r²SCAN ΔSCF on r²SCAN+rVV10 geometries gives a surface Hf atom (bonded to 6 O, and to F of the adsorbate; 1.0 Å below the adsorbate-free surface's top heavy atom; Hf-O 2.00 to 2.36 Å, Hf-adsorbate F 1.97 Å) beside reacted NF3 (split into NO (with O from the slab, on O) and 3 × F (on Hf)) on hydroxylated (001) face of monoclinic-phase HfO2 bearing 7.6 bridging OH groups per square nanometer (adsorbed at a surface density of 0.95 × 10¹⁴ per cm²) (remark: its lab check passed, but had no case like this; other products may be lower; less sure for a transition metal in a compound) a core-level Hf 4f7/2 binding-energy shift (relative to the substrate's own line) of -0.12 eV, an initial-state part of the Hf 4f7/2 shift (relative to the substrate's own line) of -0.45 eV and a final-state (screening) part of the Hf 4f7/2 shift (relative to the substrate's own line) of 0.33 eV.